{"formula": "an NbOI2-type monolayer of NbOCl2", "case": "at +2% strain along the halogen-bridged axis with the other axis held, uniform polarization reversal at fixed lattice", "xc": "DFT-r2SCAN", "remark": "not checked against measurements", "switching barrier [meV per 8-atom cell]": 28.38}